DFT results

We ran GGA-PBE on Au in Im-3m and found that its average distance between Au and its 8 nearest neighbours is 2.860 Å.

When PtAu2Ga3 in C2 is calculated with GGA-PBEsol, the average distance between Au and its 8 nearest neighbours is 2.750 Å and the average distance between Pt and its 8 nearest neighbours is 2.697 Å.